{"compound": "barium selenide (BaSe)", "space_group": "P6_3mc", "method": "SG4", "remark": "doubtful: the cell is unstable against strain in DFT", "elastic tensor component C11 [GPa]": 32.57, "elastic tensor component C12 [GPa]": 48.11, "elastic tensor component C13 [GPa]": 4.27, "elastic tensor component C33 [GPa]": 42.06, "elastic tensor component C44 [GPa]": 7.97}
{"compound": "Li2MnSiSe4", "space_group": "I-42m", "system": "+2.25% (001) biaxial strain", "method": "HSE06", "a-axis lattice constant [Å]": 5.789, "c lattice constant [Å]": 11.30, "ρ [g/cm^3]": 3.619, "mean distance to the closest neighbouring atom [Å]": 2.390, "shortest Mn–X distance (X in the first shell) [Å]": 2.623, "distance from manganese to the furthest atom in its first coordination sphere [Å]": 2.623}
{"compound": "Sc3InGaN5", "space_group": "Imm2", "system": "-1.5% (001) biaxial strain", "method": "GGA-PBEsol", "effective mass of electrons [m_e]": 0.30}
{"compound": "Bi2TaVO8", "space_group": "P2/c", "method": "r²SCAN", "computed direct band gap [eV]": 2.933}
{"compound": "Na2TaVS4", "space_group": "P-6", "method": "MS0", "energy relative to the P-6m2 ordering [meV/atom]": -6.896}
{"compound": "La2Pt2CuAuZn4", "space_group": "P-4m2", "system": "+0.75% [110] uniaxial strain", "method": "PET-OMAD-S (machine-learned potential)", "volume per atom [Å3/atom]": 18.9}
{"compound": "orthorhombic Bi2Se3", "space_group": "Pnma", "system": "+0.75% shear strain between [010] and [001]", "method": "r²SCAN", "harmonic average of the effective mass of holes over crystal directions [m_e]": 0.561, "E_strained − E_unstrained [meV/atom]": 0.111, "σ_shear [GPa]": 0.162, "expt.": "unstrained Bi2Se3 (R-3m): hole mass = 0.12 m_e"}
{"compound": "Mn7Pd9", "space_group": "I4/mmm", "method": "BEEF-vdW", "remark": "not the ground state", "DOS within ~0.4 eV of E_F [states/eV per atom]": 0.428, "DOS spin polarization near E_F [%]": -32.87, "maximum site-projected spin moment [Bohr magnetons]": 4.036}
{"compound": "SrPt2AlGe", "space_group": "P4/nmm", "method": "r²SCAN", "volume per atom [Å3/atom]": 19.7}
{"compound": "TaNb2WTe8", "space_group": "Imm2", "method": "HSE06", "DOS within ~0.4 eV of E_F [states/eV per atom]": 0.521}
{"compound": "ZrSn2PtS8", "space_group": "P3m1", "system": "+3% uniaxial strain along [1-100], other dimensions held", "method": "r2SCAN+rVV10", "computed E_g [eV]": 0.87}
{"compound": "Cu2FeSiS4", "space_group": "Pmn2_1", "system": "+−+− spin arrangement", "method": "GGA-PBEsol", "magnetic moment [μ_B/atom]": 0.00}